Calculated properties

## Si: silicon with 2 O and 1 H added, in charge state −1, structure ff28cb
PBEsol results
relative energy (starting structure = 0): -0.15 eV

## HfO2: polar orthorhombic HfO2 with 1 Al added, and 1 Hf and 2 O removed, in charge state +1, structure be6bdc
PBEsol results
relative energy (starting structure = 0): 0.02 eV

## SiO2: α-quartz with 1 Al, 1 N and 1 H added, and 2 O and 1 Si removed, in charge state +2, structure 2e6541
r2SCAN results
relative energy (starting structure = 0): -1.72 eV